{"compound": "HfPt9Zn2", "space_group": "P4/mmm", "system": "Pd substituting for Pt (site 3 of 4), 1 in 18", "method": "r2SCAN+rVV10", "DOS within ~0.4 eV of EF [states/eV per atom]": 0.655}
{"compound": "Ba2ScTiO6", "space_group": "Fm-3m", "system": "neutral Ba vacancy, 30-atom cell", "method": "PBEsol", "DOS within ~0.4 eV of EF [states/eV per atom]": 0.646, "spin polarisation near the Fermi level [%]": -52.59, "total spin moment ms of the cell [Bohr magnetons]": 4.965, "highest spin magnetic moment among all atomic sites [Bohr magnetons]": 0.317}